1. P42/mnm MgF2(100) on P3121 GeO2(10-11): r2SCAN+rVV10 with HSE06 band edges valence-band offset (MgF2 minus GeO2) -1.55 eV, conduction-band offset (MgF2 minus GeO2) 2.65 eV
2. BaS(100) [Fm-3m]/GeSe(100) [Pnma] heterojunction: r2SCAN+rVV10 with HSE06 band edges valence-band offset (BaS minus GeSe) -1.07 eV, conduction-band offset (BaS minus GeSe) 0.668 eV
3. BN(0001) [P63/mmc]/SrMg2N2(0001) [P-3m1] heterojunction, coincidence cell 2: r2SCAN+rVV10 with HSE06 band edges valence-band offset (BN minus SrMg2N2) -1.36 eV, conduction-band offset (BN minus SrMg2N2) 1.21 eV
4. AlN(0001)A [P63mc]/Li2O(111) [Fm-3m] heterojunction, coincidence cell 2: r2SCAN+rVV10 with HSE06 band edges valence-band offset (AlN minus Li2O) 1.15 eV, conduction-band offset (AlN minus Li2O) 0.129 eV
5. BaS(100) [Fm-3m]/FeSi(100) [P213] heterojunction: r2SCAN+rVV10 with HSE06 band edges valence-band offset (BaS minus FeSi) -1.13 eV, conduction-band offset (BaS minus FeSi) 0.481 eV
6. GdScO3(100) [Pnma]/LaTaO4(100) [P21/c] heterojunction: r2SCAN+rVV10 with HSE06 band edges (remark: 4f levels left out) valence-band offset (GdScO3 minus LaTaO4) 0.532 eV, conduction-band offset (GdScO3 minus LaTaO4) 1.82 eV
7. BaZnF4(010) [Cmc21]/SiC(100) [F-43m] heterojunction: r2SCAN+rVV10 with HSE06 band edges valence-band offset (BaZnF4 minus SiC) -4.32 eV, conduction-band offset (BaZnF4 minus SiC) 0.626 eV
8. AgInTe2(110) [I-42d]/PbTe(110) [Fm-3m] heterojunction, coincidence cell 2: r2SCAN+rVV10 with HSE06 band edges valence-band offset (AgInTe2 minus PbTe) -0.0998 eV, conduction-band offset (AgInTe2 minus PbTe) 0.312 eV
9. CaWO4(101) [I41/a]/ZnO(10-10) [P63mc] heterojunction: r2SCAN+rVV10 with HSE06 band edges valence-band offset (CaWO4 minus ZnO) -1.23 eV, conduction-band offset (CaWO4 minus ZnO) 1.83 eV
10. BaCl2(001) [Pnma]/AcBr3(10-10) [P63/m] heterojunction: r2SCAN+rVV10 with HSE06 band edges valence-band offset (BaCl2 minus AcBr3) -0.354 eV, conduction-band offset (BaCl2 minus AcBr3) 0.968 eV
11. MgBr2(0001) [P-3m1]/Bi2Te2Se(0001) [R-3m] heterojunction: r2SCAN+rVV10 with HSE06 band edges valence-band offset (MgBr2 minus Bi2Te2Se) -2.49 eV, conduction-band offset (MgBr2 minus Bi2Te2Se) 2.67 eV
12. Fm-3m Xe(111) on Pbam Ca2SnO4(010): r2SCAN+rVV10 with HSE06 band edges valence-band offset (Xe minus Ca2SnO4) -2.03 eV, conduction-band offset (Xe minus Ca2SnO4) 0.463 eV